Simulation summary

| formula | space group | case | functional | result |
|---|---|---|---|---|
| Sr2AsCl | R-3m | - | GGA-PBEsol | energy of formation -1.71 eV per atom |
| Mg2ScWO6 | R3 | R3 order with 100% unlike pairs | r²SCAN | volume 10.9 Å³ per atom |